{"formula": "4H-SiC", "sg": "P63mc", "case": "Sc on Si's site next to Sc on Si's site, 4H polytype, charge -1, spin 1/2, on the quasi-cubic site of Si and the quasi-cubic site of Si, about C1 symmetry, nucleus: C with 4 Si at 1.89 to 1.92 Å, 3.04 Å from the atom with the most spin", "xc": "HSE06 hybrid DFT", "carbon-13 contact hyperfine coupling [MHz]": 6.53, "anisotropic ¹³C HFC A_aniso (A∥ = A_iso + 2A_aniso) [MHz]": 4.28, "spin density integrated over the atom's Voronoi cell [electrons]": 0.037, "s contribution to the site's PAW-sphere spin magnetisation [electrons]": 0.002, "p-orbital spin population in the atom's PAW sphere [electrons]": 0.022}